Computed values

| Crystal | Symmetry | Functional | Remark | Formation energy [eV/atom] |
|---|---|---|---|---|
| AuSc2Ge3 | P3m1 | PBEsol | - | -0.58 |
| TlHf2N | R3m | PBEsol | - | -1.07 |
| SrMnAlIn2 | P4/mmm | r2SCAN | not the ground state; doubtful | -0.07 |
| BiCa8SbTe4Br2 | C222 | PET-OMat-S (machine-learned potential) | - | -1.50 |
| La2Rh4FeBi3 | P-4m2 | AM05 | not the ground state; doubtful: it includes the strain energy of another functional's geometry | -0.38 |
| Al2Ir2FeMnTa2 | P-4m2 | LDA | - | -0.60 |
| WTaCSi | R3m | HSE06 | doubtful: it includes the strain energy of another functional's geometry | -0.12 |
| Fe6PtPd | Fm-3m | WC | - | 0.02 |
| Pd4Ag2ZnHg | P4/mmm | rMS-RPBEl | - | -0.20 |
| PdNi3PtLa | Imma | HSE06 | doubtful: it includes the strain energy of another functional's geometry | -0.44 |
| Zr4Ta3Hf | Cmmm | PBEsol | - | 0.16 |
| Co2SbO6 | P-31m | r2SCAN-L | doubtful: it includes the strain energy of another functional's geometry | -1.29 |